First-principles data

Within r²SCAN+rVV10, the reaction Hf-N + H2 → Hf-H + H-N of one molecule with one Hf-N bond in Hf₂Si₂O₅N₂ in the amorphous state (transition state for one representative 2.46 Å Hf–N bond, attacked Hf coordinated by 5 O and 3 N, leaving N by 1 Si and 3 Hf at 94°, 94° and 127° to that bond) (remark: a learned potential made the glass; a higher saddle may lie on the way) is found to have a distance from the attacked Hf to the leaving N of 3.06 Å, a distance from the attacked Hf to the molecule's attacking H of 1.82 Å, a distance from the molecule's attacking H to the transferred H of 1.07 Å and a distance from the leaving N to the transferred H of 1.20 Å.